Computed values

Task: estimate the PBE result for hBN with C on B(-1,-2) B(-2,-1) N(-1,-2) N(-1,-3) at (+1, +1)% strain.
Answer: Huang-Rhys factor S 2.30, Stark dipole 16.5 D and triplet above the ground state 1.40 eV